## cubic Nb (#227)
DFT-PBEsol results
density of states within about 0.4 eV of the Fermi energy: 1.025 states/eV per atom

## cubic Cr$_3$Sn (#223)
HISS results
calculated E$_g$: 0.00 eV

## TiMo2Ge6 (C222), As substituting for Ge (next to 5 Ge, 2 Mo and 3 Ti), 1 in 24
vdW-DF2 results
remark: doubtful: it includes the strain energy of another functional's geometry
energy of substitution: 0.26 eV

## triclinic Cd$_3$Hg$_3$S$_5$Se (#1)
DFT (LDA) results
calculated ε(lowest unoccupied) − ε(highest occupied): 0.000 eV

## tetragonal CdHgGeSe$_4$ (#82), neutral antisite Cd on the Hg sublattice, periodic cell with 35 atoms
AM05 results
calculated widest band gap in the vicinity of the Fermi level: 0.817 eV
calculated ε(lowest unoccupied) − ε(highest occupied): 0.817 eV

## (010)-oriented monoclinic FeCo$_3$Pt surface (#11), t$_{film}$ = 7.2 Å
DFT-r2SCAN results
net magnetization: 1.84 Bohr magnetons per atom

## tetragonal ScPd$_5$In$_2$ (#139), neutral vacant In site, 32 atoms per supercell, pure elements as reference
PET-MAD-S 1.6 (machine-learned potential) results
energy of formation: 1.22 eV

## SiSbTe3 (R-3, No. 148), 2D form, 1-layer slab
vdW-DF2 results
remark: doubtful: it includes the strain energy of another functional's geometry
formation enthalpy: 0.05 eV/atom

## CaV2O4 (Cmcm), Ti substituting for V, 1 in 12
DFT-HSE06 results
density of states within about 0.4 eV of the Fermi energy: 0.048 states/eV per atom
spin polarization near E$_F$: 88.07 %
net μ$_{spin}$ per cell: 23 μB
highest spin magnetic moment among all atomic sites: 1.717 μB

## triclinic Li$_3$Ta$_3$O$_8$N (#1), dopants on mutually distant sites
MVS results
net μ$_{spin}$ per cell: 2 μB
highest spin magnetic moment among all atomic sites: 1.142 μB

## RhAg8 (I4/mmm), (100) surface, 8.5 Å film
HSE12s results
remark: doubtful: it includes the strain energy of another functional's geometry
γ$_{surf}$: 0.91 J/m^2

## AgPbAsS3 (P21/c), (001) surface, 3.6 Å film
DFT-HSE06 results
γ$_{surf}$: 0.15 J/m^2

## tetragonal Rh$_2$NiPtGe$_2$ (#115)
PET-OMat-S (machine-learned potential) results
average volume per atom: 15.6 Å³/atom

## Ag2CuTaTe4 (P-42m)
vdW-DF-cx results
elastic stiffness coefficient c$_{44}$: 10.30 GPa
isotropic Poisson ratio (VRH): 0.322
aggregate compressional wave velocity V$_P$: 2.569 km/s
transverse sound velocity v$_t$ of the polycrystalline aggregate: 1.316 km/s
Debye temperature from elastic constants: 142.9 K

## rhombohedral K$_4$MnBr$_6$ (#167), neutral vacant K site (8-fold site), periodic cell with 44 atoms
DFT-PBEsol results
net μ$_{spin}$ per cell: 19 μB
highest spin magnetic moment among all atomic sites: 4.292 μB

## IrNi5 (P-62m), (10-10) surface, 15.0 Å film
DFT (LDA) results
remark: doubtful: it includes the strain energy of another functional's geometry
γ$_{surf}$: 2.99 J/m^2

## NiTa$_2$S$_6$, neutral vacant S site (next to 1 Ni) in a sheet, periodic cell with 27 atoms
SOGGA results
vacuum work function: 5.30 eV

## (110)-oriented tetragonal ordered Cs$_{0.8}$K$_{0.2}$Au surface (#123), t$_{film}$ = 5.9 Å
WC results
electron affinity (EA): 1.39 eV

## monoclinic Sr$_5$CaO$_6$ (#12), P atom occupying an O lattice site (site 2 of 2), 1 of 24 replaced
DFT-PBEsol results
energy of substitution: 6.55 eV

## hexagonal NbMoRuC (#187)
DFT-PBEsol results
formation enthalpy: -0.20 eV/atom

## CrPt7 (Fm-3m), Fe substituting for Cr, 1 in 4
DFT-HSE06 results
density of states within about 0.4 eV of the Fermi energy: 0.702 states/eV per atom
spin polarization near E$_F$: -8.78 %
net μ$_{spin}$ per cell: 25.73 μB
highest spin magnetic moment among all atomic sites: 3.875 μB

## orthorhombic Fe$_6$Cr$_2$MoMn$_3$ (#71)
DFT-PBEsol results
average volume per atom: 11.2 Å³/atom

## rhombohedral Pd$_2$CuIn$_4$ (#166)
SevenNet-l3i5 (machine-learned potential) results
formation enthalpy: -0.28 eV/atom

## (010)-oriented monoclinic CsHgFCl$_2$ surface (#11), t$_{film}$ = 9.0 Å
DFT-PBEsol results
mean distance to the closest neighbouring atom: 2.421 Å
film thickness t from the outermost nuclear positions: 7.489 Å
shortest interatomic distance: 2.053 Å